| Formula | Symmetry | Case | Theory | Result |
|---|---|---|---|---|
| B2Mo3 | No. 127 | substitutional Mg impurity at the Mo site (12-fold site), 1/18 substitution | DFT-r2SCAN | lattice constant a 6.007 Å; lattice constant c 3.153 Å; mean distance from the doped site to its 12 nearest neighbours 2.634 Å; change in volume per atom -0.218 % |
| SrTcO3 | - | (110) film, about 10 Å thick (on the ordered crystal's own axes), with Se for the outermost O | DFT-r2SCAN | electron affinity 4.27 eV |